- As₂Se₃ in C2/m, Hᵢ center: r2SCAN+rVV10 distance from the H atom to its nearest neighbour, Se (charge +1) 1.49 Å, distance from the H atom to its nearest neighbour, Se (charge -1) 1.48 Å